DFT results

Q: What does PBE0-D3(BJ)//ωB97X-D3(BJ) give for the gas-phase dissociation NEt2 → CH3CH2NCH2 + CH3 (parent molecule: diethylaminyl radical) (remark: not checked against measurements)?
A: The 0 K bond dissociation energy is 1.18 eV.

Task: estimate the r2SCAN on r2SCAN+rVV10 geometries result for a Cl atom (in Cl3MoO; bonded to Mo, and to 2 Co of the surface) of the adsorbed product of the step MoOCl4 → MoOCl3* + Cl* on clean Co(0001) surface (coverage 1.19 per nm²) (remark: the product may have lower forms).
Answer: Bader atomic charge q(Cl) in the electronic ground state -0.58 e, q_Bader(Cl) with the core hole (hole charge included) -0.05 e and core-hole-induced increase in the adsorbate's Bader electron count (overestimates CT) 0.62

Q: What does RPBE//rev-vdW-DF2 give for O2 on the Mo/Si-terminated (110) surface of tetragonal MoSi2 (remark: the same calculation in rev-vdW-DF2 missed its lab check on binding energies; some starts fell apart, so it may be short-lived)?
A: The G_ads (harmonic), 10 Pa, 200 °C is -0.86 eV, the G_ads (harmonic), 10 Pa, 300 °C is -0.61 eV and the G_ads (harmonic), 10 Pa, 400 °C is -0.36 eV.

Task: estimate the one-shot HSE06 on r2SCAN+rVV10 orbitals and geometries result for an isolated slab with 5 metal-atom layers built from bulk ferroelectric Pca21 HfO2 in the (111) orientation (polar axis c, with 1 × (NH2⁻ added on the positive face and H⁺ added on the negative face) per 45 Å² cell) (remark: this method missed its lab check; sensitive to the arrangement of H; the k-mesh can miss a band edge).
Answer: ionisation potential from the bulk valence band maximum at the positively polarised face 7.42 eV and bulk-referenced ionization potential of the negatively polarized surface 7.27 eV

Q: What does detailed balance with unit sticking on r2SCAN+rVV10//rev-vdW-DF2 give for RhH(CO)4_ads on rhodium (111) (remark: the same calculation in rev-vdW-DF2 missed its lab check on binding energies; a bond is so stretched that an adsorbate may be little more than its pieces; some starts fell apart, so it may be short-lived; the slab's lower magnetic state isn't used)?
A: The common logarithm of the desorption rate coefficient k_des in s⁻¹ at 200 °C is -28.3, the common logarithm of the desorption rate coefficient k_des in s⁻¹ at 300 °C is -20.1 and the common logarithm of the desorption rate coefficient k_des in s⁻¹ at 400 °C is -14.5.

Q: What does r2SCAN give for Si-site B in β-Si3N4 in P6_3/m, No. 176 (charge -1, Cs symmetry, atom: the defect's B, with 4 N as neighbours)?
A: The on-site force constant along the stiffest axis (all other atoms fixed) is 20.2 eV/Å², the intermediate principal value of the onsite force-constant tensor Φ_ii (all other atoms clamped) is 19.4 eV/Å² and the on-site force constant along the softest direction (all other atoms fixed) is 18.0 eV/Å².

Q: What does BEEF-vdW on rescaled rev-vdW-DF2 geometries give for substitutional Cu at the Pt site 4.0 Å below the Si-terminated PtSi(011) surface (axes b < a < c) (remark: the same calculation in rev-vdW-DF2 missed its lab check on pure metals)?
A: The Cu_Pt defect formation energy with chemical potentials from solid Cu and solid Pt is 1.40 eV.

Task: estimate the HISS result for substitutional Cl at the O site in a-InGaZnO with In:Ga:Zn = 2:3:1 (at an O site originally bonded to Ga at 1.86 Å, Zn at 2.05 Å, In at 2.10 Å, In at 2.30 Å) (remark: a learned potential made the glass; not checked against measurements; one site in one model).
Answer: incorporation energy of ½Cl2 into the O vacancy (initial charge 0, final charge +1, Fermi energy at the CBM, negative if exothermic) -0.90 eV and incorporation energy of ½Cl2 into the O vacancy (initial charge +2, final charge +1, Fermi energy at the CBM, negative if exothermic) -0.82 eV

Task: estimate the B2GP-PLYP-D3(BJ)//ωB97X-D3(BJ) result for gaseous ZrF (name: zirconium monofluoride) (remark: a ground state's spin is unsure; spin-contaminated).
Answer: quartet-state electronic energy with respect to the doublet state 0.20 eV

Task: estimate the rev-vdW-DF2//r2SCAN+rVV10 result for the etch step *OH + *OH → *O + H2O(g) (H2O forming from OH and a neighbouring OH; once the site has reacted with 2 HF) on clean anatase TiO2(101) (1.16 nm² cell) (remark: not checked against measurements; other bonds change too; the initial surface may have a lower form).
Answer: ΔE_r to the separated products at the best site found 0.84 eV

Q: What does DLPNO-CCSD(T)/CBS//B3LYP-D4 plus ωB97M-V/SMD solvation give for the oxidation of the Si–H bond in the silicon cluster model SiH(SiH3)2–H by aqueous H2O2 (3 further explicit waters, etchant at 1 mol/L, multistep oxidation) (remark: this method missed its lab check)?
A: The overall free-energy barrier ΔG‡ (25 °C, largest climb from the reactants or any earlier minimum) is 148.7 kJ/mol and the log₁₀(k_TST/s⁻¹) per bond (25 °C, [etchant] = 1 M) is -13.3.

Q: What does PBEsol give for Si–vacancy pair on the Rh sublattice in Rh2Si in Pnma, No. 62 (remark: not checked against measurements)?
A: The binding energy E_b for Rh vacancy and Si on Rh's site (> 0 is attractive) is 0.22 eV.

Task: estimate the LAK + Landauer transport result for the Σ73 (1 1 12)[1-10] symmetric tilt grain boundary in bcc Mo (remark: the same calculation in r2SCAN missed its lab check; may depend on the cell's size).
Answer: specific resistance (resistance × area) 0.529 fΩ m², average electron reflection coefficient 38.7 % and Landauer G/A 0.7317 ×10¹⁵ S/m²

Q: What does r2SCAN give for NaCl-type AlN with 16.7% Ca and 8.33% Ta substitution on the cation sublattice (stress-free, one quasi-random Al36Ca8Ta4N48 cell) (remark: the same calculation in r2SCAN+rVV10 missed its lab check)?
A: The relative energy with respect to the wurtzite phase is 301.7 meV per formula unit.

Task: estimate the r2SCAN+rVV10 result for BCl3 adsorbed on OH-terminated 4H-SiC(0001), with one OH on each top Si atom (coverage 1.02 per nm², intact) (remark: an idealized termination).
Answer: deformation energy of the surface 0.01 eV, adsorbate contribution to the deformation energy 0.00 eV, adsorbate-surface interaction energy E_int at the adsorbed geometry -0.38 eV, nonlocal correlation contribution to the adsorption energy (dispersion) -0.25 eV, ΔE_ZPE on adsorption 0.01 eV and highest harmonic ν̃ of the adsorbate 945 cm-1

Q: What does r2SCAN give for Si migration by the interstitial mechanism in HfZrO4 in Pc (an ordered alloy, path: the lowest for long-range travel along one line, charge +4) (remark: a rival form or path lies close; not checked against measurements)?
A: The E_m(ΔV/V_0 = -1.5%, hydrostatic strain) is 2.050 eV, the E_m(ΔV/V_0 = +1.5%, hydrostatic strain) is 2.177 eV, the activation energy for migration under -2% biaxial strain in the (001) plane is 1.901 eV, the activation energy for migration under +2% biaxial strain in the (001) plane is 2.436 eV, the E_m under [100] uniaxial stress at -1% strain is 2.047 eV and the E_m under [100] uniaxial stress at +1% strain is 2.196 eV.

Q: What does DD-r2SCAN give for a N interstitial in InGaZnO4 in P2/m, No. 10 (with its cations ordered, net spin 2 μB at charge +1 and 1 μB at charge 0, in a metastable form at charge +1) (remark: one charge is never the lowest (negative U); such barriers missed their lab check, and real ones can be far lower)?
A: The Marcus electron-capture barrier, q = +1 is 0.01 eV and the Marcus hole-capture barrier, q = 0 is 0.17 eV.

Q: What does PBEsol (partly with r2SCAN force constants) + T-matrix and Boltzmann transport give for Al-site Mn in w-AlN (neutral, 4 unpaired electrons, 1e20 defects/cm³, averaged over directions) (remark: the same calculation in r2SCAN missed its lab check; leaves out scattering by the defect's spin or reorientation; sensitive to a small gap between the defect's levels)?
A: The lattice thermal conductivity κ_L at room temperature in the mass-only approximation for defect scattering is 211 W/(m K) and the lattice thermal conductivity at room temperature with defect scattering from force-constant changes only is 146 W/(m K).

Task: estimate the PBEsol on r2SCAN geometries result for the superlattice intrinsic stacking fault on the (111) plane of Cu3Au in Pm-3m, No. 221 (with a shift of 1/3[-1-12], under 2% tensile biaxial strain in the plane) (remark: the same calculation in r2SCAN missed its lab check).
Answer: fault energy per unit area 84.9 mJ/m²

Task: estimate the rev-vdW-DF2 result for a 4-layer stack of GaSe in AbbA BccB AbbA BccB stacking (sites lettered from the bottom, anions in capitals) (remark: not checked against measurements).
Answer: interlayer distance between the facing atomic planes of layers 1 and 2 from the bottom 3.212 Å, interlayer distance between the facing atomic planes of layers 2 and 3 from the bottom 3.210 Å and interlayer distance between the facing atomic planes of layers 3 and 4 from the bottom 3.213 Å

Q: What does RPBE on r2SCAN+rVV10 geometries give for one Sb atom on free-standing monolayer 1H-MoSe2 with a vacancy of one Mo and all its six Se neighbours (remark: the same calculation in r2SCAN+rVV10 missed its lab check; the empty opening is metastable)?
A: The adsorption energy at the most stable site, relative to the isolated atom (positive = bound) is 5.68 eV and the energy of the lowest-energy site referenced to the adatom on the pristine sheet is -5.75 eV.

Task: estimate the RPBE on rescaled r2SCAN geometries result for a free-standing 0.8 nm thick (100) film of Al in Fm-3m (4 atomic layers, 300 K, current along [011]) (remark: not checked against measurements).
Answer: ballistic conductance normalised to width 15.7 G₀/nm, G_ballistic/A 1.49 ×10¹⁵ S/m², bulk-normalized ballistic conductance per area 1.04 and conductivity relative to bulk at the same constant relaxation time 0.952

Task: estimate the detailed balance with unit sticking on optB88-vdW//rev-vdW-DF2 result for the adsorbate cyclo[C(CCH2)CHCHCHCH] on an IrAl(110) slab with Al and Ir both in the terminating layer (remark: the same calculation in rev-vdW-DF2 missed its lab check on binding energies).
Answer: common logarithm of the desorption rate coefficient k_des in s⁻¹ at 200 °C -8.6, common logarithm of the desorption rate coefficient k_des in s⁻¹ at 300 °C -3.6 and common logarithm of the desorption rate coefficient k_des in s⁻¹ at 400 °C -0.2

Q: What does RPBE//rev-vdW-DF2 give for the decomposition of surface-bound OC(O)CC(O)CF2O to surface-bound OC(O)CC(O)CFO and fluorine adatom on Cu(111)?
A: The activation energy (E_a) relative to the adsorbed reactant state is 0.16 eV.